Calculated properties

We ran r2SCAN on a-SiO₂/a-HfO₂ (oxide layer: 75% Ac + 25% Ta) (remark: a learned potential made the glass) and found that its ΔV_T is -0.488 V, its Δt (thickness added to the stack) is 3.31 Å and its excess energy per cation over the crystalline oxide is -0.589 eV.

We ran r2SCAN+rVV10 on monoclinic MgWO₄(010) covered by hexagonal Hf(101̄0) (remark: this method failed a lab check: work of separation) and found that its ideal work of separation is 2.15 J/m2.

We ran r2SCAN+rVV10 with HSE06 band edges on the cubic AgBr(110)/cubic BaSnO₃(110) interface, fit 3 and found that its valence band discontinuity ΔE_v (positive if higher in AgBr) is 1.02 eV and its conduction band discontinuity ΔE_c (positive if higher in AgBr) is 0.376 eV.

When monoclinic TiS₃(101̄) covered by orthorhombic Na₂PtO₂(011) is calculated with r2SCAN+rVV10, the ideal work of separation is 0.546 J/m2, the smallest cross-interface atomic separation is 2.77 Å and the interfacial dipole energy is -2.53 eV.